Calculated properties

compound & space group & case & experimental value & functional & remark & result \\
\hline
TaWS3Se & P3m1 & Sb_Ta, on 1 of 4 sublattice sites & - & PBE+D3(BJ) & - & electronic density of states near the Fermi level (within about 0.4 eV) 0.241 states/eV per atom \\
Sr4Bi3 & I-43d & In_Bi, doped with 16.7% indium & - & DFT-PBE & - & electronic density of states near the Fermi level (within about 0.4 eV) 0.534 states/eV per atom \\
1T-zirconium ditelluride & - & Bi_Te, on 1 of 18 sublattice sites & - & PBE+D3(BJ) & - & electronic density of states near the Fermi level (within about 0.4 eV) 0.394 states/eV per atom \\
TiMo3S8 & P-6m2 & - & - & r2SCAN+rVV10 & - & electronic density of states near the Fermi level (within about 0.4 eV) 0.138 states/eV per atom \\
Ti3Co3Si2Ge & P-6 & - & - & DFT-PBEsol & - & electronic density of states near the Fermi level (within about 0.4 eV) 0.748 states/eV per atom; maximum local spin moment 0.000 Bohr magnetons \\
TaTi3Ge2Si6 & C2 & - & - & DFT (r2SCAN) & - & electronic density of states near the Fermi level (within about 0.4 eV) 0.268 states/eV per atom; energy of mixing ΔE_mix (reference states: Ti2GeSi3 and Ta2GeSi3, both in space group C2) -14.51 meV/atom \\
ZrMoN2 & P-6m2 & V_N^0 (next to 3 Mo and 2 Zr), 32 atoms per supercell & - & DFT-PBEsol & - & electronic density of states near the Fermi level (within about 0.4 eV) 0.450 states/eV per atom \\
Cr3P & I-4 & Co_Cr (next to 12 Cr and 2 P), doped with 8.33% cobalt & - & PW91 & - & electronic density of states near the Fermi level (within about 0.4 eV) 1.041 states/eV per atom \\
LaYPt4Si4 & Cmmm & - & - & DFT-PBEsol & - & electronic density of states near the Fermi level (within about 0.4 eV) 0.366 states/eV per atom \\
W2MoGe2Si4 & Imm2 & V_Si^0 (next to 4 Ge, 1 Mo, 1 Si and 4 W), 27 atoms per supercell & - & TPSS & - & electronic density of states near the Fermi level (within about 0.4 eV) 0.367 states/eV per atom \\
Ta4Nb2AsPC4 & Cm & - & - & LAK & - & electronic density of states near the Fermi level (within about 0.4 eV) 0.455 states/eV per atom \\
MoN & Amm2 & under -3% of biaxial strain in the (10-10) plane & - & r2SCAN+rVV10 & - & electronic density of states near the Fermi level (within about 0.4 eV) 0.512 states/eV per atom \\
ordered CdS0.5Se0.5 & P4/mmm & V_Cd^0 (next to 2 S and 4 Se), 32 atoms per supercell & - & DFT (r2SCAN) & doubtful & electronic density of states near the Fermi level (within about 0.4 eV) 0.307 states/eV per atom \\
anti-NiAs-type niobium nitride & - & - & - & WC & - & electronic density of states near the Fermi level (within about 0.4 eV) 0.209 states/eV per atom \\
Fe (iron) & Fm-3m & - & Fe (Im-3m): shear modulus = 80 GPa (99.9+% purity), Young's modulus = 197 GPa (298 K) & DFT (r2SCAN) & doubtful & electronic density of states near the Fermi level (within about 0.4 eV) 1.613 states/eV per atom; G_Hill 186.0 GPa; VRH Young's modulus 466.2 GPa; elastic stiffness coefficient c11 458.8 GPa; elastic stiffness coefficient c12 243.2 GPa; elastic stiffness coefficient c44 268.0 GPa \\
Fe3Co2Ni & P4/mmm & Pt_Fe (next to 4 Co, 6 Fe and 4 Ni), doped with 8.33% platinum & - & DFT-PBEsol & - & electronic density of states near the Fermi level (within about 0.4 eV) 0.941 states/eV per atom; near-E_F spin polarization -65.19 %; total spin moment m_s of the cell 46.83 Bohr magnetons; maximum local spin moment 2.773 Bohr magnetons \\
Zr2TiN3 & I4/mmm & Bi_Zr, on 1 of 10 sublattice sites & - & LAK & - & electronic density of states near the Fermi level (within about 0.4 eV) 0.363 states/eV per atom \\
Mo2C & Pbcn & - & - & TPSS & - & electronic density of states near the Fermi level (within about 0.4 eV) 0.542 states/eV per atom \\
BaNi2P4 & I4/mmm & neutral Ba vacancy, 28-atom cell & - & DFT-PBEsol & - & electronic density of states near the Fermi level (within about 0.4 eV) 0.431 states/eV per atom \\
MnPt2Ni9 & P2/m & Ag_Pt, on 1 of 4 sublattice sites & - & DFT-PBEsol & - & electronic density of states near the Fermi level (within about 0.4 eV) 1.329 states/eV per atom; near-E_F spin polarization -35.22 %; total spin moment m_s of the cell 18.13 Bohr magnetons; maximum local spin moment 3.097 Bohr magnetons \\
face-centered cubic titanium & - & - & - & optB86b-vdW & - & electronic density of states near the Fermi level (within about 0.4 eV) 1.640 states/eV per atom \\
Ru2Pt2NiAl5 & P4mm & - & - & DFT-PBE & - & electronic density of states near the Fermi level (within about 0.4 eV) 0.420 states/eV per atom \\
MgCu2-type SrPt2 & - & V_Pt^0, 24 atoms per supercell & - & SCAN & - & electronic density of states near the Fermi level (within about 0.4 eV) 0.530 states/eV per atom \\
FeIn2S4 (iron indium sulfide) & I4_1/amd & Cl_S, on 1 of 16 sublattice sites & - & PW91 & - & electronic density of states near the Fermi level (within about 0.4 eV) 0.401 states/eV per atom; near-E_F spin polarization -96.08 %; total spin moment m_s of the cell 15 Bohr magnetons; maximum local spin moment 3.086 Bohr magnetons \\
WTaS4 & P-6m2 & - & - & PBE+D3(BJ) & - & electronic density of states near the Fermi level (within about 0.4 eV) 0.330 states/eV per atom \\
BiVP2Br2 & Pm & neutral Br vacancy (2-fold site), 24-atom cell & - & DFT (r2SCAN) & - & electronic density of states near the Fermi level (within about 0.4 eV) 0.366 states/eV per atom; near-E_F spin polarization 49.38 %; total spin moment m_s of the cell 2.526 Bohr magnetons; maximum local spin moment 1.240 Bohr magnetons \\
PdAu & R-3m & - & - & DFT-PBE & doubtful & electronic density of states near the Fermi level (within about 0.4 eV) 0.672 states/eV per atom \\
Hg2STe & R3m & Sb substituting for Te, 1 in 7 & - & DFT-PBE & - & electronic density of states near the Fermi level (within about 0.4 eV) 0.168 states/eV per atom \\
Pd5CaSe & P4/mmm & In_Ca, on 1 of 4 sublattice sites & - & DFT-PBE & - & electronic density of states near the Fermi level (within about 0.4 eV) 0.365 states/eV per atom \\
Ti2TaNbRu4 & P4/mmm & - & - & DFT-PBEsol & - & electronic density of states near the Fermi level (within about 0.4 eV) 0.793 states/eV per atom \\
CuO (cupric oxide) & P4_2/mmc & - & - & DFT (r2SCAN) & - & electronic density of states near the Fermi level (within about 0.4 eV) 0.570 states/eV per atom \\
Al3Zn & Pm-3m & Cd_Al, on 1 of 24 sublattice sites & - & DFT-PBE & - & electronic density of states near the Fermi level (within about 0.4 eV) 0.389 states/eV per atom \\